We ran r2SCAN on La2Pt3In5 (Cmc2_1) and found that its mean Bader atomic volume of lanthanum is 21.9 Å^3, its mean Bader atomic volume of platinum is 26.5 Å^3 and its mean Bader atomic volume of indium is 21.0 Å^3.
We ran r2SCAN on CaNi2Al9 (P6/mmm) and found that its mean Bader atomic volume of calcium is 16.2 Å^3, its mean Bader atomic volume of nickel is 32.1 Å^3 and its mean Bader atomic volume of aluminum is 13.9 Å^3.
When Hf3Ti2Rh3 (Immm) is calculated with r2SCAN, the mean Bader atomic volume of hafnium is 14.8 Å^3, the mean Bader atomic volume of titanium is 13.3 Å^3 and the mean Bader atomic volume of rhodium is 22.1 Å^3.
When Ba5Pb2I2 (Cmce) is calculated with r²SCAN+rVV10, the mean Bader atomic volume of barium is 34.1 Å^3, the mean Bader atomic volume of lead is 59.2 Å^3 and the mean Bader atomic volume of iodine is 61.7 Å^3.
We ran r²SCAN+rVV10 on C4H12Cl2CoN20 (P4nc) and found that its mean Bader atomic volume of cobalt is 9.0 Å^3, its mean Bader atomic volume of carbon is 4.8 Å^3, its mean Bader atomic volume of nitrogen is 12.8 Å^3, its mean Bader atomic volume of hydrogen is 2.6 Å^3 and its mean Bader atomic volume of chlorine is 26.3 Å^3.
We ran r²SCAN+rVV10 on Cs2LiGeCl5 (Cmc2_1) and found that its mean Bader atomic volume of cesium is 36.6 Å^3, its mean Bader atomic volume of lithium is 3.8 Å^3, its mean Bader atomic volume of germanium is 17.3 Å^3 and its mean Bader atomic volume of chlorine is 34.7 Å^3.
When NbPtGa (P-6m2) is calculated with r2SCAN, the mean Bader atomic volume of niobium is 13.8 Å^3, the mean Bader atomic volume of platinum is 19.8 Å^3 and the mean Bader atomic volume of gallium is 13.7 Å^3.
When CaYCu2 (P4/mmm) is calculated with r2SCAN, the mean Bader atomic volume of calcium is 15.4 Å^3, the mean Bader atomic volume of yttrium is 16.4 Å^3 and the mean Bader atomic volume of copper is 27.3 Å^3.
We ran r²SCAN+U on Mg30FeSnO32 (P4/mmm) and found that its mean Bader atomic volume of magnesium is 4.5 Å^3, its mean Bader atomic volume of iron is 9.0 Å^3, its mean Bader atomic volume of tin is 14.8 Å^3 and its mean Bader atomic volume of oxygen is 14.2 Å^3.
When Y4Ni2Pd (I-42d) is calculated with r2SCAN, the mean Bader atomic volume of yttrium is 17.3 Å^3, the mean Bader atomic volume of nickel is 28.7 Å^3 and the mean Bader atomic volume of palladium is 31.9 Å^3.
When Y3Ru3Ga (Cmcm) is calculated with r2SCAN, the mean Bader atomic volume of yttrium is 16.1 Å^3, the mean Bader atomic volume of ruthenium is 25.6 Å^3 and the mean Bader atomic volume of gallium is 19.1 Å^3.
When K2Sc2SnSe6 (C2/m) is calculated with r²SCAN+rVV10, the mean Bader atomic volume of potassium is 22.1 Å^3, the mean Bader atomic volume of scandium is 10.8 Å^3, the mean Bader atomic volume of tin is 16.6 Å^3 and the mean Bader atomic volume of selenium is 36.5 Å^3.
We ran r2SCAN on MnRuSi (Pnma) and found that its mean Bader atomic volume of manganese is 11.4 Å^3, its mean Bader atomic volume of ruthenium is 18.7 Å^3 and its mean Bader atomic volume of silicon is 12.0 Å^3.
When ZrV2Ni4As4 (Pm) is calculated with r2SCAN, the mean Bader atomic volume of zirconium is 13.1 Å^3, the mean Bader atomic volume of vanadium is 10.8 Å^3, the mean Bader atomic volume of nickel is 12.5 Å^3 and the mean Bader atomic volume of arsenic is 19.3 Å^3.
We ran r²SCAN+rVV10 on Ca2In3PaTe6 (C2/m) and found that its mean Bader atomic volume of calcium is 15.0 Å^3, its mean Bader atomic volume of indium is 29.5 Å^3, its mean Bader atomic volume of protactinium is 22.5 Å^3 and its mean Bader atomic volume of tellurium is 44.1 Å^3.
When YMg2Ir (Cmcm) is calculated with r2SCAN, the mean Bader atomic volume of yttrium is 18.2 Å^3, the mean Bader atomic volume of magnesium is 10.0 Å^3 and the mean Bader atomic volume of iridium is 47.3 Å^3.
We ran r2SCAN on Ni5AlSb (P4/mmm) and found that its mean Bader atomic volume of nickel is 13.0 Å^3, its mean Bader atomic volume of aluminum is 5.0 Å^3 and its mean Bader atomic volume of antimony is 19.9 Å^3.
When LiAgCl2 (I-42d) is calculated with r2SCAN, the mean Bader atomic volume of lithium is 3.6 Å^3, the mean Bader atomic volume of silver is 24.0 Å^3 and the mean Bader atomic volume of chlorine is 32.6 Å^3.
When YZn3P3 (P6_3/mmc) is calculated with r2SCAN, the mean Bader atomic volume of yttrium is 14.8 Å^3, the mean Bader atomic volume of zinc is 14.4 Å^3 and the mean Bader atomic volume of phosphorus is 25.8 Å^3.
We ran r2SCAN on Y3MgCo8 (R3m) and found that its mean Bader atomic volume of yttrium is 14.5 Å^3, its mean Bader atomic volume of magnesium is 6.0 Å^3 and its mean Bader atomic volume of cobalt is 16.3 Å^3.
We ran r2SCAN on K3Sc(PO4)2 (P-3) and found that its mean Bader atomic volume of potassium is 18.4 Å^3, its mean Bader atomic volume of scandium is 8.4 Å^3, its mean Bader atomic volume of phosphorus is 2.8 Å^3 and its mean Bader atomic volume of oxygen is 15.8 Å^3.
When Rb4Sc3USe8 (R-3m) is calculated with r²SCAN+rVV10, the mean Bader atomic volume of rubidium is 27.5 Å^3, the mean Bader atomic volume of scandium is 11.3 Å^3, the mean Bader atomic volume of uranium is 21.7 Å^3 and the mean Bader atomic volume of selenium is 36.0 Å^3.
We ran r2SCAN on Sr4CaFe2O6S2 (P-4m2) and found that its mean Bader atomic volume of strontium is 16.8 Å^3, its mean Bader atomic volume of calcium is 15.3 Å^3, its mean Bader atomic volume of iron is 8.4 Å^3, its mean Bader atomic volume of oxygen is 14.0 Å^3 and its mean Bader atomic volume of sulfur is 35.7 Å^3.
When Ca3SmSb3 (Cc) is calculated with r²SCAN+rVV10, the mean Bader atomic volume of calcium is 15.2 Å^3, the mean Bader atomic volume of samarium is 21.4 Å^3 and the mean Bader atomic volume of antimony is 47.3 Å^3.
When CaRhGa6 (P4/mmm) is calculated with r2SCAN, the mean Bader atomic volume of calcium is 14.6 Å^3, the mean Bader atomic volume of rhodium is 20.2 Å^3 and the mean Bader atomic volume of gallium is 18.8 Å^3.
When Sr2Cu15Zn2 (R-3m) is calculated with r2SCAN, the mean Bader atomic volume of strontium is 17.1 Å^3, the mean Bader atomic volume of copper is 14.1 Å^3 and the mean Bader atomic volume of zinc is 13.4 Å^3.
We ran r2SCAN on Co4AuSe8 (F-43m) and found that its mean Bader atomic volume of cobalt is 10.4 Å^3, its mean Bader atomic volume of gold is 24.6 Å^3 and its mean Bader atomic volume of selenium is 23.5 Å^3.
When Ti2Ga2Al (P4/m) is calculated with r2SCAN, the mean Bader atomic volume of titanium is 12.0 Å^3, the mean Bader atomic volume of gallium is 19.5 Å^3 and the mean Bader atomic volume of aluminum is 14.7 Å^3.
We ran r2SCAN on La6Ru2Au (C2/m) and found that its mean Bader atomic volume of lanthanum is 26.6 Å^3, its mean Bader atomic volume of ruthenium is 27.0 Å^3 and its mean Bader atomic volume of gold is 39.6 Å^3.
When FePSe (P2_1/c) is calculated with r2SCAN, the mean Bader atomic volume of iron is 9.9 Å^3, the mean Bader atomic volume of phosphorus is 15.1 Å^3 and the mean Bader atomic volume of selenium is 18.6 Å^3.
When Pd2Cu2AgAu2 (C2/m) is calculated with r2SCAN, the mean Bader atomic volume of palladium is 15.8 Å^3, the mean Bader atomic volume of copper is 11.3 Å^3, the mean Bader atomic volume of silver is 15.1 Å^3 and the mean Bader atomic volume of gold is 18.0 Å^3.
When Ti2AuGa (P4/mmm) is calculated with r2SCAN, the mean Bader atomic volume of titanium is 11.4 Å^3, the mean Bader atomic volume of gold is 22.3 Å^3 and the mean Bader atomic volume of gallium is 19.9 Å^3.